Simulation summary

compound  symmetry  theory  result
Mn5GeB2  I4/mcm  r2SCAN  magnetization M 1.33 Bohr magnetons per atom
hexagonal LiMgB3C3  P6_322, No. 182  r²SCAN+rVV10  calculated energy band gap 1.10 eV
tetragonal MgSb2O6  P4_2/mnm, No. 136  r2SCAN  B_0 187 GPa
YTaBe2Si2  P-3m1  r2SCAN  enthalpy of formation -0.53 eV per atom